r2SCAN+U gives FePaV2O8 [Cm] a magnetic moment of 0.2 μB/atom. r2SCAN+rVV10 gives Rb₂AgU₃Se₈ [Cm] a magnetic moment of 0.4 μB/atom.